Simulation summary

Calculations on Co6NiAgCu4 (space group Cm) with HSE06 hybrid DFT yield a density of states within about 0.4 eV of the Fermi level of 0.310 states/eV per atom, a spin polarisation near the Fermi level of -25.97 %, a largest spin moment on one atom of 2.332 μB and an energy of mixing from Co3AgCu2 and Co3NiCu2 in the Amm2 structure of 26.38 meV/atom.
Calculations on a platinum substitutional on nickel (PtNi) in ScTiIrNi (space group F-43m) (substitution level 1/8) with HISS yield a density of states within about 0.4 eV of the Fermi level of 0.496 states/eV per atom.
With r2SCAN meta-GGA, we obtain for a neutral boron-site vacancy (VB) in TaFeB4 (space group P6/mmm) (24-site supercell) a density of states within about 0.4 eV of the Fermi level of 0.407 states/eV per atom.
With HLE17, we obtain for Cs2TaClBr5 (space group I4mm) a density of states within about 0.4 eV of the Fermi level of 0.874 states/eV per atom.
Calculations on an indium substitutional on aluminum (InAl) in Ba2Pd6AlAs (space group R-3m) (substitution level 1/4) with DFT (PBEsol) yield a density of states within about 0.4 eV of the Fermi level of 0.377 states/eV per atom.
With optB86b-vdW, we obtain for a gold substitutional on zirconium (AuZr) (8-fold site) in D88 Zr5Si3 (substitution level 1/20) a density of states within about 0.4 eV of the Fermi level of 0.592 states/eV per atom.
With DFT (PBEsol), we obtain for LiBa2PtO6 (space group Fm-3m) a density of states within about 0.4 eV of the Fermi level of 0.697 states/eV per atom.
Calculations on a neutral yttrium-on-nickel antisite defect (YNi) in YNiP (space group P6_3/mmc) (36-site supercell) with DFT-LDA (remark: doubtful: the average over energy may be far from the value at the Fermi level itself, and can even change the other way) yield a density of states within about 0.4 eV of the Fermi level of 0.508 states/eV per atom.
Calculations on a neutral Sn vacancy in HfRhSn (space group P-62c) (36-atom cell) with AM05 yield a density of states within about 0.4 eV of the Fermi level of 0.463 states/eV per atom.
With r2SCAN+SOC, we obtain for a scandium substitutional on titanium (ScTi) in TiTaNb (space group P3m1) (substitution level 1/9) a density of states within about 0.4 eV of the Fermi level of 1.333 states/eV per atom.
With optPBE-vdW, we obtain for Nb3Hf2VGeSi2 (space group Amm2) a density of states within about 0.4 eV of the Fermi level of 0.672 states/eV per atom.
Calculations on Ba2Au5Sb3 (space group P-4m2) with DFT (PBEsol) yield a density of states within about 0.4 eV of the Fermi level of 0.355 states/eV per atom.